DFT results

rearranged form of fluorinated β-Ga2O3(010), with terminal F and bridging F, after replacing 0.7 O per nm² by 2 F each, reaction O(surface) + 2 HF(g) → 2 F(surface) + H2O(g), 1.37 nm² slab cell; rev-vdW-DF2//r2SCAN+rVV10 (remark: not checked against measurements); mean ΔE_rxn from zero up to this coverage -0.53 eV
a-Si3N4 with mixed NH2/NH termination (restructured, 1.7 NH2 groups/nm² exchanged for F), reaction NH2(surface) + HF(g) → F(surface) + NH3(g), 1.16 nm² slab cell; RPBE//r2SCAN+rVV10 (remark: not checked against measurements; its edge-sharing tetrahedra may be unusually reactive; one patch of a glass that a learned potential made); mean ΔE_rxn from zero up to this coverage -1.13 eV; average reaction energy from 0.9 per nm² to this coverage -1.05 eV
initially bare Si0.5Ge0.5(100), with buckled dimers (p(2×2)), after adsorbing 13.1 Br per nm², reaction 1/2 Br2(g) → Br(surface), 1.23 nm² slab cell; rev-vdW-DF2//r2SCAN+rVV10 (remark: r2SCAN+rVV10 missed its lab check on metals; a rebuilt layer, which a real surface needn't reach; one random arrangement of the alloy); mean ΔE_rxn from zero up to this coverage -1.45 eV; average reaction energy from 9.8 per nm² to this coverage -1.12 eV
initially clean Ni(111) after adsorption of 6.4 H atoms per nm², reaction 1/2 H2(g) → H(surface), 0.62 nm² slab cell; r2SCAN+rVV10 (remark: this method missed its lab check); mean ΔE_rxn from zero up to this coverage -0.56 eV; average reaction energy from 4.8 per nm² to this coverage -0.60 eV
initially bare CoSi2(111), ending in a Si-Co-Si trilayer, after adsorbing 12.8 F per nm², reaction HF(g) → F(surface) + 1/2 H2(g), 1.10 nm² cell; RPBE//r2SCAN+rVV10 (remark: not checked against measurements; a rebuilt layer, which a real surface needn't reach); mean ΔE_rxn from zero up to this coverage -1.03 eV
rearranged OH-bearing amorphous SiO2 surface at an adsorbed HF coverage of 4.1 nm⁻², reaction HF(g) → HF(surface, split or whole), 1.45 nm² slab cell; (RPA+rSE)@PBEsol//r2SCAN+rVV10 (remark: not checked against measurements; a rebuilt layer, which a real surface needn't reach; one patch of a glass that a learned potential made); mean ΔE_rxn from zero up to this coverage -0.93 eV
hydroxylated rutile SnO2(110), with 4.7 terminal OH and 4.7 bridging OH per nm², after replacing 2.3 OH per nm² by Cl, reaction OH(surface) + HCl(g) → Cl(surface) + H2O(g), 1.29 nm² cell; RPBE//r2SCAN+rVV10 (remark: not checked against measurements; sensitive to the slab's thickness); mean ΔE_rxn from zero up to this coverage -0.26 eV; average reaction energy from 0.8 per nm² to this coverage -0.24 eV
Ge(111), with one H on each top Ge atom, after replacing 4.8 H per nm² by I, reaction H(surface) + HI(g) → I(surface) + H2(g), 1.25 nm² cell; HSE06//r2SCAN+rVV10 (remark: r2SCAN+rVV10 missed its lab check on metals); mean ΔE_rxn from zero up to this coverage -0.65 eV; average reaction energy from 2.4 per nm² to this coverage -0.50 eV
initially bare (110) surface of rutile TiO2 after exchanging 3.5 oxygen atoms per square nanometer for 2 bromine atoms apiece, reaction O(surface) + 2 HBr(g) → 2 Br(surface) + H2O(g), 1.15 nm² slab cell; RPA@PBEsol//r2SCAN+rVV10 (remark: not checked against measurements; sensitive to the slab's thickness); mean ΔE_rxn from zero up to this coverage -0.74 eV
initially bare InP(110), after adsorbing 10.9 Cl per nm², reaction Cl(g) → Cl(surface), 1.47 nm² cell; r2SCAN+rVV10 (remark: this method missed its lab check on metals; a rebuilt layer, which a real surface needn't reach); mean ΔE_rxn from zero up to this coverage -3.03 eV
initially bare RuAl(110), after adsorbing 12.0 Br per nm², reaction Br(g) → Br(surface), 1.00 nm² cell; r2SCAN+rVV10 (remark: this method missed its lab check; a rebuilt layer, which a real surface needn't reach; r2SCAN+rVV10's magnetism here may be an artefact); mean ΔE_rxn from zero up to this coverage -2.98 eV
initially clean Ir(111) after adsorption of 11.8 Cl atoms per nm², reaction HCl(g) → Cl(surface) + 1/2 H2(g), 0.76 nm² slab cell; rev-vdW-DF2//r2SCAN+rVV10 (remark: r2SCAN+rVV10 missed its lab check; a rebuilt layer, which a real surface needn't reach); mean ΔE_rxn from zero up to this coverage -0.44 eV
NiSi(010) (Pnma, b < a and b < c) with 14.2 F atoms per nm² adsorbed on the clean surface, reaction F(g) → F(surface), 1.13 nm² slab cell; rev-vdW-DF2//r2SCAN+rVV10 (remark: not checked against measurements; a rebuilt layer, which a real surface needn't reach; the starting surface has a lower form); mean ΔE_rxn from zero up to this coverage -5.12 eV
initially bare α-Al2O3(0001), after replacing 5.1 O per nm² by 2 F each, reaction O(surface) + F2(g) → 2 F(surface) + 1/2 O2(g), 1.37 nm² cell; r2SCAN+rVV10 (remark: not checked against measurements); mean ΔE_rxn from zero up to this coverage -5.79 eV
silicon (100) surface, initially bare with p(2×2) buckled dimers, after adsorption of 3.4 × 10¹⁴ HCl molecules/cm², reaction HCl(g) → HCl(surface, split or whole), 1.18 nm² slab cell; RPBE//r2SCAN+rVV10 (remark: r2SCAN+rVV10 missed its lab check on metals); mean ΔE_rxn from zero up to this coverage -2.38 eV; average reaction energy from 1.7 per nm² to this coverage -2.41 eV
TiN(100) + 11.2 Cl/nm² (adsorbed on the bare surface), reaction 1/2 Cl2(g) → Cl(surface), 0.71 nm² slab cell; rev-vdW-DF2//r2SCAN+rVV10 (remark: not checked against measurements; a rebuilt layer, which a real surface needn't reach); mean ΔE_rxn from zero up to this coverage -1.79 eV; average reaction energy from 8.4 per nm² to this coverage -1.00 eV